Q: What does r2SCAN+rVV10 give for a (1 1 0)-oriented SiPF7 surface (space group #1)?
A: The surface energy σ is 0.10 J/m2.